Formula  Symmetry  Method  Remark  Volume [Å³ per atom]
SnTiO$_{2}$Se  No. 25  revPBE  doubtful: it relaxed to a cell whose proportions differ from the given one's by over 8%  20
ordered PbTe$_{0.5}$S$_{0.5}$  No. 166  LDA  -  28